Computed values

We ran DFT-HSE06 on nitrogen substituting for silicon with added hydrogen close to the interface between Si4O5N2 and Si(001) (2.1 Å into the Si from interface 1) (remark: one site in one model; the passivant doesn't stay bonded at the defect; this method missed its lab check) and found that its Fermi-contact term A_iso for Si-29, atom of highest spin density, q = +1 is -244.4 MHz.